Computed values

When Ni2In-type FeNiGe is calculated with r²SCAN, the density is 8.54 g/cm³, the energy relative to the most stable decomposition products is 52 meV/atom, the cohesive energy Ec is 4.53 eV atom⁻¹ and the electronic DOS g(EF) is 0.47 per eV per atom.